DFT results

| compound | symmetry | theory | mixing energy relative to Cs2AgCoCl6 and Cs2AgCoI6 in the P-3m1 structure [meV/atom] |
|---|---|---|---|
| Cs2AgCoI2Cl4 | #12 | DFT-PBEsol | 1.470 |